Calculated properties

## VMo$_2$O$_6$ in P4$_2$/mnm, no. 136
HSE06 hybrid DFT results
decrease in HSE06 E$_g$ on switching to the FM configuration: 0.32 eV
HSE06 electronic gap with all magnetic moments aligned parallel: 0.00 eV